Calculated properties

At the r2SCAN+rVV10 level, Sc3BiO (Pm-3m) (remark: the magnetic order is undecided) shows a net magnetic moment of 0.41 μB/atom.

According to r2SCAN+U, ordered Ba0.2Sr0.8O (R-3m, rhombohedral) has a net magnetic moment of 0.00 μB/atom.

At the r²SCAN level, PrB3O6 (C2/c) (remark: 4f moments left out) shows a net magnetic moment of 0.00 μB/atom.

At the r²SCAN level, Y6OsO12 (R-3) (remark: the magnetic order is undecided) shows a net magnetic moment of 0.00 μB/atom.

At the HSE06 level, Al8TiGe7O28 (P1, triclinic) shows a net magnetic moment of 0.00 μB/atom.

According to r2SCAN+rVV10, Ag2BeGeSe4 (I-42m) has a net magnetic moment of 0.00 μB/atom.

According to r²SCAN, SmZnTl (P6_3/mmc, hexagonal) (remark: 4f moments left out) has a net magnetic moment of 0.00 μB/atom.

According to r²SCAN, Pd5Cd3 (Cmmm, orthorhombic) has a net magnetic moment of 0.00 μB/atom.

According to r²SCAN, Ba2Sc2O5 (Ima2, orthorhombic) has a net magnetic moment of 0.00 μB/atom.

At the r2SCAN+D4 level, Bi3S4 (R-3m, rhombohedral) shows a net magnetic moment of 0.00 μB/atom.

According to r²SCAN, DyOsB2 (Pnma, orthorhombic) (remark: 4f moments left out) has a net magnetic moment of 0.00 μB/atom.

According to r2SCAN+rVV10, LiCd2GaTe4 (I-4, tetragonal) has a net magnetic moment of 0.00 μB/atom.